slab model of the antipolar orthorhombic Pbca HfO2 (210) surface (free-standing, 7 cation layers), clean slab, indexed to a 10.0 × 5.2 × 5.0 Å bulk cell; r²SCAN+rVV10 (remark: not checked against measurements); specific surface energy (mean of both faces) 2.16 J/m^2; energy above the bulk monoclinic (P21/c) polymorph 724.4 meV per cation; energy of the parent bulk crystal relative to the bulk monoclinic (P21/c) phase 24.0 meV per cation; unsigned vacuum potential jump ΔV_vac between opposite faces 0.11 eV
a free-standing (110) film of 3 cation layers cut from monoclinic (P21/c) Hf0.5Zr0.5O2, Hf and Zr in alternate planes, bare; one-shot HSE06 on r²SCAN+rVV10 orbitals and geometries (remark: not checked against measurements; it may have no barrier to the lower form; only metastable); specific surface energy (mean of both faces) 1.79 J/m^2; energy above the bulk monoclinic (P21/c) polymorph 1424.7 meV per cation